First-principles data

Ge1 O8 Zr3 [I-42m, No. 121] (biaxially strained by -2% in the (110) plane) was studied in r²SCAN+D3(BJ)-ATM, where its mean electronic dielectric constant ε∞ equals 4.789 and its static refractive index n(0) averaged over directions equals 2.188. Cl4 S3 Se1 Y4 [Fmm2, No. 42] was studied in r2SCAN (remark: doubtful: it includes the strain energy of another functional's geometry), where its formation energy equals -2.49 eV/atom. Within Stillinger-Weber (force field), zinc-blende mercuric selenide (biaxially strained by -2% in the (110) plane) is found to have a strain-induced change in total energy of 5.729 meV/atom and an average in-plane stress (tensile positive) of -1.636 GPa. CaRuNiGa2 [I-4m2] was studied in HSEsol, where its calculated electronic band gap equals 0.00 eV. Within r2SCAN, Pb3GeS4 [Amm2] (remark: without LO-TO splitting) is found to have an ω_max(Γ) of 311 cm-1. Within OFR2, chromium diarsenide (CrAs2) [C2/m, No. 12] is found to have a density of states within about 0.2 eV of the Fermi energy of 0.439 states/eV per atom. Sc3PdO [I4/mcm] was studied in r2SCAN, where its formation energy equals -1.74 eV/atom. Within MS-B86bl, VFe [Pm-3m] (remark: doubtful) is found to have a formation energy of -0.17 eV/atom.